| Crystal | System | Theory | Remark | Segregation energy at the most stable site, relative to a substitutional site in bulk Ir (negative = favorable segregation) [eV] |
|---|---|---|---|---|
| Ti at the Ir/TiN coincidence phase boundary with (111) planes facing each other and N-terminated TiN | 1.02 nm² of interface per solute atom, surface cell ratio 16:13, relative rotation 13.9°, residual TiN strain 0.8% / 0.8% | RPBE | not checked against measurements; an idealized interface, with no sites tried inside the TiN | -1.20 |